| Crystal | Space group | Functional | Result |
|---|---|---|---|
| Ag$_{3}$CuSe$_{2}$ | Ibam, no. 72 | r2SCAN + spin-orbit coupling | valence spin splitting 0.00 meV; valence spin splitting coefficient α 0.00 eV Å; conduction spin splitting 0.00 meV; conduction spin splitting coefficient α 0.00 eV Å |
| Se$_{3}$SnSr$_{2}$ | Immm, no. 71 | r2SCAN + spin-orbit coupling | valence spin splitting 0.00 meV; valence spin splitting coefficient α 0.00 eV Å; conduction spin splitting 0.00 meV; conduction spin splitting coefficient α 0.00 eV Å |
| HNpO$_{6}$Sr$_{2}$ | P1, no. 1 | r2SCAN + spin-orbit coupling | valence spin splitting 160 meV; conduction spin splitting 33 meV; conduction spin splitting coefficient α 0.10 eV Å |
| Co$_{2}$H$_{9}$Li$_{3}$ | P6$_{3}$/mmc, no. 194 | r2SCAN + spin-orbit coupling | valence spin splitting 0.00 meV; valence spin splitting coefficient α 0.00 eV Å; conduction spin splitting 0.00 meV; conduction spin splitting coefficient α 0.00 eV Å |
| PdMo(NH3)4O4 | I41/amd | r2SCAN + spin-orbit coupling | valence spin splitting 0.00 meV; valence spin splitting coefficient α 0.00 eV Å; conduction spin splitting 0.00 meV; conduction spin splitting coefficient α 0.00 eV Å |
| MgGeTeO6 | P-31c | r2SCAN + spin-orbit coupling | valence spin splitting 0.00 meV; valence spin splitting coefficient α 0.00 eV Å; conduction spin splitting 0.00 meV; conduction spin splitting coefficient α 0.00 eV Å |
| BaP$_{2}$Zn$_{2}$ | I4/mmm, no. 139 | r2SCAN + spin-orbit coupling | valence spin splitting 0.00 meV; valence spin splitting coefficient α 0.00 eV Å; conduction spin splitting 0.00 meV; conduction spin splitting coefficient α 0.00 eV Å |
| YScH2Br4 | P-6m2 | r2SCAN + spin-orbit coupling | valence spin splitting 0.00 meV; conduction spin splitting 0.00 meV |
| C$_{11}$H$_{7}$NO$_{6}$ | P-1, no. 2 | r2SCAN + spin-orbit coupling | valence spin splitting 0.00 meV; valence spin splitting coefficient α 0.00 eV Å; conduction spin splitting 0.00 meV; conduction spin splitting coefficient α 0.00 eV Å |
| oxovanadium(V) phosphate | P4/nmm, no. 129 | r2SCAN + spin-orbit coupling | valence spin splitting 0.00 meV; valence spin splitting coefficient α 0.00 eV Å; conduction spin splitting 0.00 meV; conduction spin splitting coefficient α 0.00 eV Å |
| Be$_{2}$H$_{7}$LiNa$_{2}$ | P-42$_{1}$m, no. 113 | r2SCAN + spin-orbit coupling | valence spin splitting 0.00 meV; conduction spin splitting 0.00 meV |
| As$_{4}$Bi$_{6}$CaO$_{20}$ | P-1, no. 2 | r2SCAN + spin-orbit coupling | valence spin splitting 0.00 meV; valence spin splitting coefficient α 0.00 eV Å; conduction spin splitting 0.00 meV; conduction spin splitting coefficient α 0.00 eV Å |
| Ba$_{3}$BeCl$_{18}$Zr$_{6}$ | R-3c, no. 167 | r2SCAN + spin-orbit coupling | valence spin splitting 0.00 meV; valence spin splitting coefficient α 0.00 eV Å; conduction spin splitting 0.00 meV; conduction spin splitting coefficient α 0.00 eV Å |
| C18H9Cl2N3O3 | P-1 | r2SCAN + spin-orbit coupling | valence spin splitting 0.00 meV; valence spin splitting coefficient α 0.00 eV Å; conduction spin splitting 0.00 meV; conduction spin splitting coefficient α 0.00 eV Å |
| Ba$_{2}$O$_{4}$Th | Pbam, no. 55 | r2SCAN + spin-orbit coupling | valence spin splitting 0.00 meV; valence spin splitting coefficient α 0.00 eV Å; conduction spin splitting 0.00 meV; conduction spin splitting coefficient α 0.00 eV Å |
| AlKO$_{4}$Ti | P31c, no. 159 | r2SCAN + spin-orbit coupling | valence spin splitting 0.00 meV; conduction spin splitting 0.00 meV |
| RbLiBaF4 | Cmcm, no. 63 | r2SCAN + spin-orbit coupling | valence spin splitting 0.00 meV; valence spin splitting coefficient α 0.00 eV Å; conduction spin splitting 0.00 meV; conduction spin splitting coefficient α 0.00 eV Å |
| Rb2CuVS4 | Fddd | r2SCAN + spin-orbit coupling | valence spin splitting 0.00 meV; valence spin splitting coefficient α 0.00 eV Å; conduction spin splitting 0.00 meV; conduction spin splitting coefficient α 0.00 eV Å |
| yttrium thiophosphate | I4$_{1}$/acd, no. 142 | r2SCAN + spin-orbit coupling | valence spin splitting 0.00 meV; valence spin splitting coefficient α 0.00 eV Å; conduction spin splitting 0.00 meV; conduction spin splitting coefficient α 0.00 eV Å |
| Cs$_{2}$Ni$_{3}$S$_{4}$ | P6$_{3}$/mmc, no. 194 | r2SCAN + spin-orbit coupling | valence spin splitting 0.00 meV; valence spin splitting coefficient α 0.00 eV Å; conduction spin splitting 0.00 meV; conduction spin splitting coefficient α 0.00 eV Å |
| AgBr$_{6}$NaSn | P312, no. 149 | r2SCAN + spin-orbit coupling | valence spin splitting 17 meV; valence spin splitting coefficient α 0.21 eV Å; conduction spin splitting 0.00 meV |
| carbon dioxide | R-3c, no. 167 | r2SCAN + spin-orbit coupling | valence spin splitting 0.00 meV; valence spin splitting coefficient α 0.00 eV Å; conduction spin splitting 0.00 meV; conduction spin splitting coefficient α 0.00 eV Å |
| Ag$_{2}$Cl$_{6}$CsIn | R3, no. 146 | r2SCAN + spin-orbit coupling | valence spin splitting 56 meV; conduction spin splitting 0.00 meV |
| beta-Ag$_{8}$Se$_{6}$Sn | - | r2SCAN + spin-orbit coupling | valence spin splitting 71 meV; valence spin splitting coefficient α 0.63 eV Å; conduction spin splitting 0.00 meV; conduction spin splitting coefficient α 0.18 eV Å |